Simulation summary

With r2SCAN with HSE06 band edges, we obtain for the point defect Mg_Sc in triclinic Au₃ScO₆ in P1̄ (chemical potential limit: equilibrium with host decomposition phases) (remark: further charges may be stable) a formation energy (EF = Eg/2) of 0.11 eV.

Calculations on Hf2CuAu3 in P4mm with DFT (r2SCAN) yield a computed E_gap of 0.00 eV.

With DFT (r2SCAN), we obtain for hexagonal Hf₃Au₂In₃ in P6̄2m an absolute value of eQV_zz/h at the gold nucleus of 23.7 MHz and a highest Au NQR frequency of 11.9 MHz.

With DFT (r2SCAN), we obtain for amorphous Fe73B27 (remark: a learned potential made the glass) an elastic modulus of 161.815 GPa.

With r2SCAN+rVV10, we obtain for monoclinic HgIn₂ICl in C2/m a principal component of the electric field gradient at the mercury site of 8.77 ×10²¹ V/m², a quadrupole asymmetry parameter for mercury of 0.12, an absolute value of eQV_zz/h at the mercury nucleus of 82.1 MHz and a highest Hg NQR frequency of 41.1 MHz.

With r2SCAN+rVV10 with HSE06 band edges, we obtain for P41212 TeO2(101) on I4/mmm Ba2ZnN2(001) a valence band offset ΔEv (positive if lower in the substrate) of -2.13 eV and a conduction band offset ΔEc (positive if lower in the substrate) of 0.80 eV.

Calculations on Sb8Se3S9 in P-1 with r2SCAN+SOC (remark: The undoped crystal's own electrons and holes change the coefficient by 10 μV/K or more up to 10¹⁸ per cm³ at 900 K, and the second set's often at heavier doping and lower temperature too. Those values hang on the gap, and on giving electrons and holes the same relaxation time. r2SCAN usually makes a gap too narrow. In the DFT code and without spin-orbit coupling, HSE06 gives these bands a gap of 1.68 eV) yield a Seebeck coefficient S of the undoped material at 600 K along the axis of second-highest conductivity of 12 μV/K and a Seebeck coeff. (intrinsic, 3rd most conductive direction, 600 K) of 32 μV/K.

With r2SCAN+SOC, we obtain for tetragonal LaMnAs₂ in I4/mmm a magnetocrystalline anisotropy constant of 0.77 MJ/m³ and a magnetic anisotropy energy (MAE) of 0.43 meV per magnetic atom.

With r2SCAN with HSE06 band edges, we obtain for the point defect Ba_K in cubic K₂AgSb₃O₉ in Pn3̄ (at the allowed chemical potentials that minimize its formation energy) (remark: further charges may be stable) a formation energy at the VBM for charge state +1 of -0.56 eV.

With r2SCAN+rVV10 and r2SCAN, we obtain for triclinic C₆H₁₂FeN₈O₈ in P1̄ a hole polaron effective mass of 9.7 m_e.

With DFT (r2SCAN), we obtain for the Mössbauer signal from 193Ir nuclei in triclinic V₂Ni₅Ir₂ in P1̄ a QS(Ir) of 1.38 mm/s, a principal component of the electric field gradient at the iridium site of 7.78 ×10²¹ V/m² and a quadrupole asymmetry parameter for iridium of 0.99.

Calculations on orthorhombic PdIrVS₄ in Imma with DFT (r2SCAN) yield a principal component of the electric field gradient at the iridium site of -6.45 ×10²¹ V/m², a quadrupole asymmetry parameter for iridium of 0.10, an absolute value of eQV_zz/h at the iridium nucleus of 127 MHz and a highest Ir NQR frequency of 63.7 MHz.